DFT results

| Compound | Space group | Case | Functional | Remark | Result | experiment |
|---|---|---|---|---|---|---|
| Bi2O10SbTa | P4mm, No. 99 | - | DFT-PBEsol | - | average volume per atom 20.8 Å³ per atom | - |
| BaO6SrTiZr | I-4, No. 82 | - | DFT-PBEsol | doubtful | harmonic mean of the directional hole effective masses 1.399 m₀ | - |
| GaAlSb2 (gallium aluminum antimonide) | R3m, No. 160 | +2% biaxial strain parallel to (0001) | DFT-PBEsol | without LO-TO splitting | highest optical phonon frequency at Γ 312 cm⁻¹ | - |
| ScTaAl2As2 (scandium tantalum aluminum arsenide) | F222, No. 22 | - | AM05 | - | D(E) averaged from about 0.2 eV below to about 0.2 eV above EF 0.442 states/eV per atom | - |
| S2Se2VZr | - | two-dimensional (2D) nanosheet | WC | doubtful | work function φ 5.43 eV | - |
| K2TaNbO6 (potassium tantalum niobium oxide) | P4mm, No. 99 | +2% biaxial strain parallel to (001) | DFT-PBEsol | doubtful | average electron effective mass 0.42 m₀ | - |
| CoNi2Si6 (cobalt nickel silicide) | Immm, No. 71 | -1.5% biaxial strain parallel to (001) | DFT-r2SCAN | - | D(E) averaged from about 0.2 eV below to about 0.2 eV above EF 0.119 states/eV per atom | - |
| antiperovskite AlCLa3 | - | (001) biaxial strain, ε∥ = +3%, ε⊥ = 0 | PBEsol+SOC | - | computed band gap 0.00 eV | - |
| Pd2CoF6 (palladium cobalt fluoride) | P4_2/mnm, No. 136 | - | DFT-r2SCAN | - | maximum site-projected spin moment 2.680 μ_B | - |
| ZrTiI8 (zirconium titanium iodide) | C2, No. 5 | - | DFT-PBE | doubtful | average electron effective mass 3.34 m₀ | - |
| CN2VZr2 | P-3m1, No. 164 | - | PET-OMat-S (machine-learned potential) | - | C44 166.2 GPa; ν_VRH 0.239; polycrystalline longitudinal sound velocity 7.901 km s⁻¹; transverse wave speed cT in a polycrystalline solid 4.629 km s⁻¹; ΘD (elastic) 679.6 K | - |
| In5GaAs6 (indium gallium arsenide) | P-4m2, No. 115 | under 1.5 GPa pressure | DFT-r2SCAN | - | lowest q = 0 optical phonon frequency ν_opt (minus sign if imaginary) 40.29 cm⁻¹ | - |
| Li2TaNbO6 (lithium tantalum niobium oxide) | R-3, No. 148 | +1.5% axial strain in the [0001] direction | HSE06@PBE | - | computed band gap 4.68 eV | - |
| Pb2STe | C2/m | - | PW91 | - | harmonic mean of the directional hole effective masses 0.335 m₀ | - |
| MgZnO2 | P3m1 | P3m1 order with 17% unlike pairs | DFT-PBE | - | formation enthalpy -2.02 eV/atom | - |
| HfO2 (hafnium(IV) oxide) | P3_121, No. 152 | - | DFT-PBE | - | formation enthalpy -3.34 eV/atom | HfO2 (phase not stated): formation enthalpy = -3.92 eV/atom (298 K) |